Simulation summary

Calculations on single Zr atom on suspended single-layer 1T-HfS2 with one V_S in the top face (at its adsorption site for approach from above) with r²SCAN+rVV10 (remark: this method missed its lab check) yield a height above the mid-plane of the sheet of 2.30 Å.